Calculated properties

| formula | symmetry | method | states at the Fermi level [per eV per atom] |
|---|---|---|---|
| InNi8La3 | R3m | r2SCAN | 0.59 |